Computed values

Task: estimate the r²SCAN+rVV10 result for a surface Pd atom (bonded to 9 Pd, and to Cl of the adsorbate; 0.1 Å above the adsorbate-free surface's top heavy atom; one of 3 alike) beside intact adsorbed HfCl4 on clean Pd(111) surface (adsorbed at a surface density of 0.95 × 10¹⁴ per cm²).
Answer: shortest Pd–Pd bond 2.74 Å, d_max(Pd–Pd) 2.82 Å and surface–adsorbate Pd–Cl bond length 2.43 Å

Task: estimate the r²SCAN+rVV10 result for substitutional Cl on the As site in Al₄Sb₃As in P4̄3m (alloy with an ordered atomic arrangement).
Answer: Cl–Al nearest-neighbour bond length for charge +2 2.43 Å, chlorine displacement from the lattice site in the +2 charge state 0.41 Å, Cl–Al nearest-neighbour bond length for charge 0 2.38 Å and chlorine displacement from the lattice site in the 0 charge state 1.14 Å

Q: What does DFT-r2SCAN give for cubic SrTiO3 (Pm-3m) with La on 3.7% of the Sr sites (6.2×10²⁰ cm⁻³) (periodic array of neutral dopants, at the undoped r2SCAN lattice, no spin-orbit coupling) (remark: the same calculation in HSE06 missed its lab check; forms that distort the whole host were lower)?
A: The computed carrier-induced bandgap shift at matched electron density (undoped host, uniform neutralising background) is 0.052 eV, the optical mass of the pristine host at the same free-electron density with compensating jellium is 0.717 m₀ and the Drude plasma frequency of the pristine host with the same electron concentration and a uniform compensating background is 1.09 eV.

Q: What does CCSD(T) with measured sublimation enthalpies and rev-vdW-DF2's formation energy of the solid give for the reaction Ti(N(CH3)2)3Cp(g) + 5/2 SiH2Cl2(g) → TiSi2(s) + CpH(g) + 3 CH3NCH2(g) + 1/2 SiCl2(g) + 3/2 H2(g) + 4 HCl(g)?
A: The enthalpy of reaction at 298 K is 7.22 eV.

Q: What does transition-state theory with Eckart tunneling on r²SCAN-D4//ωB97X-D3(BJ) give for the gas-phase abstraction Sn(CH3)4 + Cl → Sn(CH2)(CH3)3 + HCl?
A: The common logarithm of the high-pressure limiting rate coefficient in cm³ molecule⁻¹ s⁻¹ at 100 °C is -9.4, the common logarithm of the high-pressure limiting rate coefficient in cm³ molecule⁻¹ s⁻¹ at 200 °C is -9.3, the common logarithm of the high-pressure limiting rate coefficient in cm³ molecule⁻¹ s⁻¹ at 300 °C is -9.3 and the common logarithm of the high-pressure limiting rate coefficient in cm³ molecule⁻¹ s⁻¹ at 400 °C is -9.3.

Task: estimate the r²SCAN-D4//ωB97X-D3(BJ) result for the gas-phase dissociative electron attachment e⁻ + Hf(NMe2)3(OSiH3) → Hf(NMe2)2(OSiH3)⁻ + NMe2 (remark: not checked against measurements).
Answer: thermodynamic threshold energy at 0 K 3.57 eV

Q: What does TASK on r²SCAN geometries give for Be-doped InAlP₂ (P-4m2, 1.4×10²¹ cm⁻³, 12.5% of Al sites substituted) (non-SOC calculation, ordered alloy host at its undoped r2SCAN lattice constants, periodic neutral impurity array) (remark: not checked against measurements)?
A: The Fermi level position below the VBM in a rigid-band model of the undoped host with the same number of holes is 0.307 eV and the density of states at EF with the host bands unperturbed and EF shifted to give the same hole concentration is 9e+21 per eV per cm³.

Q: What does r²SCAN+rVV10 give for initially clean Ru(0001) after adsorption of 4.0 I atoms per nm² (periodic surface cell, 0.76 nm² in area) (remark: from a provisional projection)?
A: The average ICOHP(I–Ru) (added I at fcc site, bound to 3 Ru) is -1.77 eV and the average order of the I–Ru bonds as given by ICOBI for added iodine occupying an fcc hollow and attached to 3 Ru is 0.32.

Q: What does PBE0-D3(BJ)//ωB97X-D3(BJ) give for the gas-phase protolysis Ni(Me-amd)2 + HCOOH → Ni(Me-amd)(HCOO) + HMe-amd (HMe-amd: N,N'-dimethylacetamidine, Me-amd: N,N'-dimethylacetamidinate) (remark: the same calculation in ωB97M-V missed its lab check on transition metals' reaction enthalpies; spin-contaminated)?
A: The 298 K reaction enthalpy is -12.3 kJ/mol.

Task: estimate the RPBE result for In diffusion along the coincidence-site-lattice interface between Ru(0001) and Ti-terminated TiN(111) (16:13 coincidence cell, rotation angle 13.9°, TiN strained by 0.3% and 0.3%) (remark: the same calculation in r2SCAN missed its lab check; an idealized interface).
Answer: E(substitutional In) − E(most stable In state there) 0.00 eV and relative energy of the substitutional In–vacancy pair on Ru sites, referenced to the most stable In state there 1.24 eV

Task: estimate the HSE06-D3(BJ)//r²SCAN+rVV10 result for the etch step F2(g) → F (on 1 O) + F (on 1 W) (F2 breaking its F-F bond) on pristine monoclinic WO₃(001) (periodic surface cell, 1.08 nm² in area) (remark: not checked against measurements; a lower path may exist).
Answer: reaction barrier with respect to the adsorbed reactant 0.74 eV, ETS relative to the separated reactants 0.66 eV, backward reaction barrier 1.61 eV and highest overall barrier between any state and a later state on the energy profile 0.74 eV

Task: estimate the RPBE//rev-vdW-DF2 result for the dissociation step *CHCCH → *CHC + *CH on the (100) facet of Ir (remark: not checked against measurements).
Answer: reaction energy E_rxn, non-interacting separate adsorbates -0.77 eV

Q: What does PBE0-D3(BJ)/SMD//B3LYP-D4 with 12 explicit outer waters give for the aqueous complexation of [Fe(C₂H₇NO)(H₂O)₄]²⁺ by C₂H₇NO yielding [Fe(C₂H₇NO)₂(H₂O)₂]²⁺ + 2 H₂O (ligand, in any protonation state: ethanolamine) (remark: the same calculation in ωB97M-V/SMD missed its lab check; the method's mean absolute error on like measurements is 3.3 log units)?
A: The log₁₀ K_bind (25 °C) is 0.9.

Task: estimate the r²SCAN with HSE06 band edges + a polaron self-interaction correction result for Ca on Hf's site in HfZrO4 in P-1 (an ordered alloy) (remark: a charge may not be stable; such peaks were too low in GaN).
Answer: luminescence peak if a centre of charge -1 captures an electron radiatively 2.86 eV

Q: What does PBEsol on r²SCAN+rVV10 geometries give for a short-circuited Ru(0001)/Hf₀.₅Zr₀.₅O₂(111)/Ru(0001) capacitor with a polar Pca2_1 film (6 cation planes thick, ordered alloy, hcp Ru strained to fit the film, abrupt single-domain model, polarization counted from cubic fluorite, with Ge in place of all the outermost cations at its top interface, polarized away from the top interface) (remark: not checked against measurements)?
A: The n-type Schottky barrier shift at the top interface with respect to the stoichiometric case is 0.58 eV.

Q: What does DFT-r2SCAN give for an In atom (bonded to 5 O; 2.83 Å from the defect) at an O vacancy holding one H (charge +1; as H on metal; the missing O was bonded to 3 In and 1 Zn; nearest metals Zn at 2.0 Å, In at 2.3 Å, In at 2.4 Å, In at 2.8 Å and In at 2.8 Å) in In-Ga-Zn oxide (amorphous, 5:1:6 metal atomic ratio) (remark: not checked against measurements; a learned potential made the glass; without the cell's charged background, about 0.2 eV higher per unit of positive charge; with the core hole its sign may differ)?
A: The ΔEB(In 1s, initial state) with respect to the pristine-film In average is 0.34 eV and the initial-state ΔBE(In 1s) vs. the same atom without the defect is -0.08 eV.

Task: estimate the DD-PBE0 on HSE06 geometries result for the Na–N complex (Naᵢ–N_O) in alpha-quartz silica (charge -1, spin 1/2, about C1 symmetry, nucleus: N with 2 Si at 1.62 to 1.63 Å and 1 Na at 2.28 Å, part of the defect, 4.49 Å from the atom with the most spin) (remark: this charge is never the stable one).
Answer: ¹⁴N Fermi contact hyperfine constant 0.72 MHz, axial part b of the ¹⁴N hyperfine interaction (A∥ = a_iso + 2b) 0.23 MHz, ¹⁴N nuclear quadrupole coupling constant 1.32 MHz and N↑ − N↓ in the atom's Voronoi cell 0.003 electrons

Q: What does r²SCAN+rVV10 give for Au/WC(0001) (W-terminated, clean), single adatom?
A: The shortest adatom–W bond length at the global-minimum site is 2.69 Å, the vertical adatom height in the most favourable adsorption site, referenced to the clean surface's outermost atom is 2.07 Å, the net Bader charge at the lowest-energy adsorption site is -0.51 e and the magnitude of the Hirshfeld atomic spin population N↑ − N↓ of the adatom at the minimum-energy site is 0.00 μ_B.

Task: estimate the harmonic transition-state theory on rev-vdW-DF2 result for the Langmuir–Hinshelwood step MoO₂I₂* + Al* → MoO₂I* + AlI* on the (110) surface of Mo precovered with 14.3 Al per nm² (slab area 1.12 × 10⁻¹⁴ cm² per cell) (remark: this method missed its lab check on clean surfaces' barriers; it may split as it lands; only an estimate, as no saddle converged; may be too fast, as any rise to the separated fragments isn't counted).
Answer: log10(kf/s⁻¹) at 200 °C, per site at unit coverages 6.0, log10(kf/s⁻¹) at 300 °C, per site at unit coverages 7.1 and log10(kf/s⁻¹) at 400 °C, per site at unit coverages 7.9

Task: estimate the DFT-HSE06 result for Pca2₁ Hf₀.₅Zr₀.₅O₂ with 3.12% Sc on cation sites and 1.56% F on anion sites (relaxed lattice parameters and positions (zero stress), one Zr₁₆Hf₁₅ScO₆₃F SQS, no configurational averaging) (remark: not checked against measurements).
Answer: average high-frequency dielectric constant ε∞ 4.52

Task: estimate the PBE0-D3(BJ)/SMD//B3LYP-D4 result for Si–O bond cleavage in Si(OH)F₂-OSiH₃ (a cluster model of SiO₂) by OH⁻ in aqueous solution (associative attack at 1 molar etchant, with 4 more water molecules included explicitly) (remark: this method missed its lab check; in ωB97M-V/SMD it lies below a neighboring minimum, so is no barrier from that side).
Answer: ΔG(TS2, 2 H transfers) vs. separated reactants at 25 °C 5.8 kJ/mol

Task: estimate the RPBE at r²SCAN's lattice result for the H–O complex (Hᵢ–O_As) in zinc-blende aluminum arsenide in F4̄3m (charge +2, Cs symmetry, local vibrational mode: the 3rd highest of 7, a bend or wag of H across its bond to O).
Answer: harmonic mode frequency ω (64-site supercell, Brillouin zone sampled at one point) 571 cm^-1

Q: What does DFT-HSE06 give for the Sn–C complex (Sn_Hf–C_O) in monoclinic hafnium oxide in P2₁/c (charge +1, spin 1/2, on the O site with 3 Hf at a mean 2.08 Å, about C1 symmetry, nucleus: O with 1 C at 1.41 Å and 2 Hf at 2.13 to 2.22 Å, 1.41 Å from the atom with the most spin) (remark: this charge is never the stable one; the sign means little, as η is near 1)?
A: The ¹⁷O quadrupole coupling constant is -7.98 MHz and the EFG asymmetry parameter η is 0.91.

Task: estimate the DFT-HSE06 result for Al on Si's site next to B on C's site in 3C-SiC in F-43m (3C polytype, charge -1, spin 1/2, about C3v symmetry, nucleus: Si with 4 C at 1.86 to 1.90 Å, 4.89 Å from the atom with the most spin, mean of 3 alike).
Answer: N↑ − N↓ in the atom's Voronoi cell 0.007 electrons, local s-channel spin population (PAW-sphere projection) 0.001 electrons, PAW-sphere p spin population of the atom 0.003 electrons and d-orbital spin population in the atom's PAW sphere 0.002 electrons